Within PBEsol+DMFT, TiPt3 (I4/mmm) is found to have a largest local d moment surviving at long times in the paramagnet of 0.009 μB, a largest instantaneous d-shell magnetic moment of 1.550 μB and a quasiparticle mass enhancement factor m*/mb of 1.034. Sr2Mn2OTe2F2 (I4/mmm) (-1% uniaxial strain along [110]) was studied in PBEsol+DMFT, where its largest local d moment surviving at long times in the paramagnet equals 4.786 μB and its largest instantaneous d-shell magnetic moment equals 4.809 μB. Within PBEsol+DMFT, BaCaNi (P2_1/m) (+2% uniaxial strain along [100], other dimensions held) is found to have a largest local d moment surviving at long times in the paramagnet of 0.085 μB, a largest instantaneous d-shell magnetic moment of 0.886 μB and a quasiparticle mass enhancement factor m*/mb of 1.149. Within PBEsol+DMFT, Ni2B (I4/mcm) (-2% biaxial strain in the (001) plane) is found to have a largest local d moment surviving at long times in the paramagnet of 0.054 μB, a largest instantaneous d-shell magnetic moment of 1.035 μB and a quasiparticle mass enhancement factor m*/mb of 1.328. Within PBEsol+DMFT, Hf3PtRu2 (P4/mmm) (on the lattice of Hf3Ru2Ni) is found to have a largest local d moment surviving at long times in the paramagnet of 0.068 μB, a largest instantaneous d-shell magnetic moment of 1.463 μB and a quasiparticle mass enhancement factor m*/mb of 1.046. NbSe6Sn3Ta2 (P-62m) was studied in PBEsol+DMFT, where its largest local d moment surviving at long times in the paramagnet equals 0.143 μB, its largest instantaneous d-shell magnetic moment equals 1.698 μB and its quasiparticle mass enhancement factor m*/mb equals 1.024. Within PBEsol+DMFT, FeMn2Sn (P4/mmm) is found to have a largest local d moment surviving at long times in the paramagnet of 2.638 μB and a largest instantaneous d-shell magnetic moment of 3.039 μB. Hf2N4NbTi (Pmm2) was studied in PBEsol+DMFT, where its largest local d moment surviving at long times in the paramagnet equals 0.109 μB, its largest instantaneous d-shell magnetic moment equals 1.608 μB and its quasiparticle mass enhancement factor m*/mb equals 1.127. MnCoNiZn (F-43m) was studied in PBEsol+DMFT, where its largest local d moment surviving at long times in the paramagnet equals 3.381 μB and its largest instantaneous d-shell magnetic moment equals 3.562 μB. Within PBEsol+DMFT, CaCoOS (Cmc2_1) (+4.5% shear strain between [010] and [100]) is found to have a largest local d moment surviving at long times in the paramagnet of 2.781 μB and a largest instantaneous d-shell magnetic moment of 2.825 μB. Within PBEsol+DMFT, CuF6Ge (P-1) (-0.5% biaxial strain in the (001) plane) is found to have a largest local d moment surviving at long times in the paramagnet of 0.972 μB and a largest instantaneous d-shell magnetic moment of 0.988 μB. Within PBEsol+DMFT, Ag2InNi (I4/mmm) is found to have a largest local d moment surviving at long times in the paramagnet of 0.135 μB, a largest instantaneous d-shell magnetic moment of 0.952 μB and a quasiparticle mass enhancement factor m*/mb of 1.402. Within PBEsol+DMFT, HfTaNbIr (F-43m) is found to have a largest local d moment surviving at long times in the paramagnet of 0.207 μB, a largest instantaneous d-shell magnetic moment of 1.716 μB and a quasiparticle mass enhancement factor m*/mb of 1.086. Within PBEsol+DMFT, GaGeNi2 (P6_3/mmc) is found to have a largest local d moment surviving at long times in the paramagnet of 0.033 μB, a largest instantaneous d-shell magnetic moment of 0.967 μB and a quasiparticle mass enhancement factor m*/mb of 1.194. GeNi2SbY (Fmm2) was studied in PBEsol+DMFT, where its largest local d moment surviving at long times in the paramagnet equals 0.042 μB, its largest instantaneous d-shell magnetic moment equals 0.946 μB and its quasiparticle mass enhancement factor m*/mb equals 1.172. Co3Ge (Pm-3m) was studied in PBEsol+DMFT, where its largest local d moment surviving at long times in the paramagnet equals 0.690 μB, its largest instantaneous d-shell magnetic moment equals 1.552 μB and its quasiparticle mass enhancement factor m*/mb equals 2.214. Within PBEsol+DMFT, GaNbO4 (F-43m) (+1.5% uniaxial strain along [110]) is found to have a largest local d moment surviving at long times in the paramagnet of 0.000 μB and a largest instantaneous d-shell magnetic moment of 1.389 μB. Within PBEsol+DMFT, Mo2Mn3Si (R-3m) (on the lattice of Nb2Mn3Si) is found to have a largest local d moment surviving at long times in the paramagnet of 1.584 μB and a largest instantaneous d-shell magnetic moment of 2.484 μB. CsCl-type RuSi (Pm-3m) was studied in PBEsol+DMFT, where its largest local d moment surviving at long times in the paramagnet equals 0.042 μB, its largest instantaneous d-shell magnetic moment equals 1.396 μB and its quasiparticle mass enhancement factor m*/mb equals 1.052. Within PBEsol+DMFT, Fe2NiGa (F-43m) is found to have a largest local d moment surviving at long times in the paramagnet of 2.422 μB and a largest instantaneous d-shell magnetic moment of 2.673 μB. Within PBEsol+DMFT, Cl6MnNa2Sn (R3) (on the lattice of Na2MnSnBr6) is found to have a largest local d moment surviving at long times in the paramagnet of 4.890 μB and a largest instantaneous d-shell magnetic moment of 4.901 μB. CdFe2PSi (I4mm) was studied in PBEsol+DMFT, where its largest local d moment surviving at long times in the paramagnet equals 0.275 μB, its largest instantaneous d-shell magnetic moment equals 1.676 μB and its quasiparticle mass enhancement factor m*/mb equals 1.359. Pd3W (P6_3/mmc) was studied in PBEsol+DMFT, where its largest local d moment surviving at long times in the paramagnet equals 0.002 μB, its largest instantaneous d-shell magnetic moment equals 0.794 μB and its quasiparticle mass enhancement factor m*/mb equals 1.018. SrPdO3 (P6322) was studied in PBEsol+DMFT, where its largest local d moment surviving at long times in the paramagnet equals 0.038 μB and its largest instantaneous d-shell magnetic moment equals 1.107 μB.